Simulation summary

B3LYP-D4/C-PCM gives the Sn–N hydrolysis step in wet etching of surface-oxidized tin nitride by pure water (SnF₃-NHSn(OH)₃ cluster) (3 further explicit waters, in pure water, hydrolysis) (remark: this method missed its lab check; the metal has fewer neighbors than in many solids, so may react far more easily than its film; the metal may hold too few waters; ωB97M-V's barriers on metals are below measured ones; forms with a further bridge, which can be much lower, were left out) a free-energy increase ΔG at 25 °C between the two states identified by ωB97M-V as setting the barrier of 89.1 kJ mol⁻¹.